Calculations on neutral Mg_Hf in CaHf₂MgP₄ (space group P4/mmm) (64-atom cell, chemical potentials of the pure elements) with DFT-r2SCAN yield a ΔEf of 2.3 eV.